Computed values

Compound; Space group; Method; Formation energy per atom [eV per atom]
GaNi6Sb; P4/mmm; DFT-r2SCAN; -0.20